r2SCAN run on RbCO2N5 (Cc, monoclinic) finished: bulk modulus = 15 GPa
r2SCAN run on Ir7Ga (Fm-3m) finished: bulk modulus = 342 GPa
r2SCAN+U run on LiLa4CoO8 (lithium lanthanum cobalt oxide) (Cmmm, orthorhombic) finished: bulk modulus = 145 GPa
r2SCAN+rVV10 run on La8GeBi3Te4 (R-3m, rhombohedral) finished: bulk modulus = 57 GPa
r2SCAN run on Ag-Au-Al compound Ag3Au3Al2 (P-62m, hexagonal) finished: bulk modulus = 125 GPa
r2SCAN run on Y-Mg-Pd compound YMg8Pd4 (I4/mmm, tetragonal) finished: bulk modulus = 74 GPa
r2SCAN run on Ba-Sr-Ag compound BaSr3Ag (Pm-3m, cubic) finished: bulk modulus = 16 GPa
r2SCAN run on Sr2YMnS5 (strontium yttrium manganese sulfide) (Cmc2_1, orthorhombic) finished: bulk modulus = 48 GPa
r2SCAN+rVV10 run on GaAlSb2 (gallium aluminum antimonide) (P-4m2, tetragonal) finished: bulk modulus = 57 GPa
r2SCAN run on KTlMg2F6 (potassium thallium magnesium fluoride) (P4/mmm, tetragonal) finished: bulk modulus = 79 GPa
r2SCAN run on Ca-Mg compound CaMg3 (Fm-3m, cubic) finished: bulk modulus = 32 GPa
r2SCAN+rVV10 run on C10H4N2S2 (P-1, triclinic) finished: bulk modulus = 15 GPa